We ran r²SCAN+rVV10 on In3AlAs4 (space group P3m1, #156) and found that its formation energy is -0.40 eV/atom.